First-principles data

An ordered monolayer of the phosphonic acid C4H11O3P (R-PO(OH)2 → RPO3H* + ½ H2, R = butyl) on pristine Cu(110) (grafting density 3.72 molecules/nm², 1 per simulation cell) was studied in BEEF-vdW on rev-vdW-DF2 geometries (remark: this kind of calculation missed its lab check; such changes were mostly too negative; a thicker slab binds a little more weakly), where its work function shift ΔΦ on coating equals -0.55 eV. Within BEEF-vdW on rev-vdW-DF2 geometries, an ordered monolayer of the carboxylic acid C7HF5O2 (R-COOH → RCOO* + H*, R = pentafluorophenyl, H* on a surface anion) on pristine m-ZrO$_{2}$($\bar{1}$11) (grafting density 3.38 molecules/nm², 3 per simulation cell) (remark: this kind of calculation missed its lab check; such changes were mostly too negative) is found to have a work function change upon coating (vacuum level shift, no band bending) of 0.00 eV. An ordered monolayer of the alcohol C18H38O (R-OH → RO* + H*, R = octadecyl, H* on a surface anion) on bare α-Al2O3(1-102) (2.74 molecules per nm², 2 per cell) was studied in BEEF-vdW on rev-vdW-DF2 geometries (remark: this kind of calculation missed its lab check; such changes were mostly too negative), where its work function change upon coating (vacuum level shift, no band bending) equals -0.54 eV. Within BEEF-vdW on rev-vdW-DF2 geometries, an ordered monolayer of the alcohol C12H26O (R-OH → RO* + H*, R = dodecyl, H* on a surface anion) on clean rutile TiO$_{2}$ (110) surface (grafting density 3.49 molecules/nm², 2 per simulation cell) (remark: this kind of calculation missed its lab check; sensitive to the slab's thickness; such changes were mostly too negative; protons moved, so the layer isn't quite the equation's product) is found to have a work function change upon coating (vacuum level shift, no band bending) of -1.62 eV.